Crystal; Symmetry; Method; Thermal expansion coefficient along the c axis at 300 K from a machine-learned potential [10⁻⁶/K]; experimental value
TaNbSn; Cmcm, #63; a learned potential, quasi-harmonic to first order, on a structure that the potential relaxed and DFT didn't; 7.0; -
Ni4AlB4; Immm, #71; a learned potential, quasi-harmonic to first order, on a structure that the potential relaxed and DFT didn't; 6.8; -
Cu2Ge3As4; I-4m2, #119; a learned potential, quasi-harmonic to first order, on a structure that the potential relaxed and DFT didn't; 0.0; -
MgCoNi2B2; P6_222, #180; a learned potential, quasi-harmonic to first order, on a structure that the potential relaxed and DFT didn't; 7.5; -
ZrMoP; P-62m, #189; a learned potential, quasi-harmonic to first order, on a structure that the potential relaxed and DFT didn't; 9.1; -
Ca2Y2Sb3; I213; a learned potential, quasi-harmonic to first order, on a structure that the potential relaxed and DFT didn't; 12.8; -
cadmium(II) selenide (CdSe); F-43m, #216; a learned potential, quasi-harmonic to first order, on a structure that the potential relaxed and DFT didn't; 3.0; CdSe (hexagonal, P63mc): linear thermal expansion coefficient = 2.8 10⁻⁶/K (single crystal, along c)
Pa2Rh3Pd3; Im-3m, #229; PET-MAD, quasi-harmonic to first order, on a structure that the potential relaxed and DFT didn't; 7.1; -
La3TiBi2Sb3; P6_3/mcm, #193; a learned potential, quasi-harmonic to first order, on a structure that the potential relaxed and DFT didn't; 12.9; -
PrNi2As2; P4/nmm, #129; a learned potential, quasi-harmonic to first order, on a structure that the potential relaxed and DFT didn't; 4.7; -
Mg6Ni16Si7; Fm-3m; a learned potential, quasi-harmonic to first order, on a structure that the potential relaxed and DFT didn't; 11.2; -
Mn4AlB4; Immm, #71; a learned potential, quasi-harmonic to first order, on a structure that the potential relaxed and DFT didn't; 10.2; -